Calculated properties

Compound, Case, Method, Remark, Ligand uptake energy (negative = exothermic) [eV]
"fluorinated beta-Ga2O3(010), 11.6 F/nm²", "reaction GaBr2* + F* + HBr(g) → GaBr3* + HF(g) at a top Ga atom (originally bonded to 3 F and 2 O), lateral cell area of 1.37 nm²", RPBE//r²SCAN+rVV10, "not checked against measurements; a state may be metastable; the surface is metastable, as it has a lower form", -0.43
"chlorinated monoclinic HfO2(-111), with 9.2 Cl per nm²", "reaction Hf* + Cl* + CH4(g) → Hf(CH3)* + HCl(g) at a top Hf atom (originally bonded to 4 O and 3 Cl), 1.31 nm² cell", ωB97M-V//r²SCAN+rVV10, not checked against measurements; includes the strain of a crowded layer; may include a rearrangement of the surface, 2.00
"surface-fluorinated α-Al2O3(0001), 10.2 F nm⁻²", "reaction Al* + F* + H(Me2amd)(g) → Al(Me2amd)* + HF(g) (Me2amd = N,N'-dimethylacetamidinate) at a top Al atom (originally bonded to 3 F and 3 O), after surface restructuring, in a cell of 1.37 nm²", rev-vdW-DF2//r²SCAN+rVV10, "not checked against measurements; the starting site has a lower form; the surface has many rebuilt forms, and lower ones may exist", -1.06
(01-12) InF3 surface, "reaction In(OCH3)2* + F* + Si(CH3)3(OCH3)(g) → In(OCH3)3* + SiF(CH3)3(g) at a top In atom (originally bonded to 6 F), lateral cell area of 1.17 nm²", HSE06-D3(BJ)//r²SCAN+rVV10, not checked against measurements, -0.22
α-AlF3(11-20), "reaction Al* + pyridine(g) → Al(py)* (py = pyridine) at a top Al atom (originally bonded to 5 F), lateral cell area of 1.39 nm²", HSE06-D3(BJ)//r²SCAN+rVV10, not checked against measurements, -2.00
(001) SnF4 surface, "reaction Sn(acac)2* + F* + Sn(acac)2(g) → Sn(acac)3* + SnF(acac)(g) at a top Sn atom (originally bonded to 6 F), lateral cell area of 1.65 nm²", rev-vdW-DF2//r²SCAN+rVV10, not checked against measurements; a state may be metastable; crowded by its periodic images, 0.52
β-ZrF4(100) surface, "reaction Zr(CH3)* + F* + CH4(g) → Zr(CH3)2* + HF(g) at a top Zr atom (originally bonded to 6 F), lateral cell area of 1.54 nm²", HSE06-D3(BJ)//r²SCAN+rVV10, not checked against measurements, 2.48
(100) HfF4 surface, "reaction Hf* + TMEDA(g) → Hf(TMEDA)* (TMEDA = tetramethylethylenediamine) at a top Hf atom (originally bonded to 6 F), lateral cell area of 1.52 nm²", ωB97M-V//r²SCAN+rVV10, not checked against measurements, -2.23
a-AlOF, "reaction AlH* + F* + SiH4(g) → AlH2* + SiH3F(g) at a top Al atom (originally bonded to 4 F and 2 O), after surface restructuring, in a cell of 1.39 nm²", RPBE//r²SCAN+rVV10, not checked against measurements; a state may be metastable; one site of one small amorphous model, 0.84
β-ZrF4(-111) surface, "reaction Zr(OCH3)* + F* + Si(CH3)3(OCH3)(g) → Zr(OCH3)2* + SiF(CH3)3(g) at a top Zr atom (originally bonded to 6 F), lateral cell area of 1.80 nm²", RPBE//r²SCAN+rVV10, not checked against measurements, 0.13
ZnF2(110) with a single ZnF2 unit added, "reaction ZnCl* + F* + HCl(g) → ZnCl2* + HF(g) at the added Zn atom (originally bonded to 5 F), lateral cell area of 1.65 nm²", r²SCAN+rVV10, not checked against measurements, -0.32
"fluorinated (111) surface of cubic bixbyite Y2O3, 3.1 F atoms/nm²", "reaction Y* + F* + SiCl4(g) → YCl* + SiFCl3(g) at a top Y atom (originally bonded to 3 O and 3 F), lateral cell area of 1.94 nm²", ωB97M-V//r²SCAN+rVV10, not checked against measurements, -0.54
six-coordinated surface site of ScF3(100), "reaction ScI* + F* + HI(g) → ScI2* + HF(g) at a top Sc atom (originally bonded to 6 F), lateral cell area of 1.62 nm²", r²SCAN+rVV10, not checked against measurements, 0.10
"fluorinated bixbyite In2O3(111), with 3.4 F per nm²", "reaction In(OCH3)2* + F* + CH3OH(g) → In(OCH3)3* + HF(g) at a top In atom (originally bonded to 3 O and 3 F), 1.78 nm² cell", rev-vdW-DF2//r²SCAN+rVV10, not checked against measurements, 0.13
"fluorinated monoclinic ZrO2(-111), with 18.0 F per nm²", "reaction ZrI2* + F* + HI(g) → ZrI3* + HF(g) at a top Zr atom (originally bonded to already come out onto the surface, 6.4 Å from its site, and has 6 F), in a rebuilt form of the surface, 1.33 nm² cell", r²SCAN+rVV10, "not checked against measurements; a state may be metastable; the surface has many rebuilt forms, and lower ones may exist; the surface is metastable, as it has a lower form", 0.36
GaF3(01-12) at its fivefold site, "reaction Ga(acac)2* + F* + Hacac(g) → Ga(acac)3* + HF(g) at a top Ga atom (originally bonded to 5 F), lateral cell area of 2.01 nm²", ωB97M-V//r²SCAN+rVV10, not checked against measurements; a state may be metastable, 0.98
(100) AgCl surface, "reaction Ag* + NH3(g) → Ag(NH3)* at a top Ag atom (originally bonded to 4 Cl), lateral cell area of 1.81 nm²", RPBE//r²SCAN+rVV10, "not checked against measurements; the whole slab distorted, so it may not be the real surface", -0.11
"F-covered monoclinic ZrO2(-111), 18.0 F atoms/nm²", "reaction Zr* + F* + Hacac(g) → Zr(acac)* + HF(g) at a top Zr atom (originally bonded to already come out onto the surface, 6.4 Å from its site, and has 6 F), after surface restructuring, in a cell of 1.33 nm²", r²SCAN+rVV10, "not checked against measurements; includes a rearrangement of the surface; the surface has many rebuilt forms, and lower ones may exist; the surface is metastable, as it has a lower form", -0.89
(110) NiF2 surface, "reaction Ni* + F* + HCl(g) → NiCl* + HF(g) at a top Ni atom (originally bonded to 5 F), lateral cell area of 1.20 nm²", RPBE//r²SCAN+rVV10, not checked against measurements; a state may be metastable, 0.17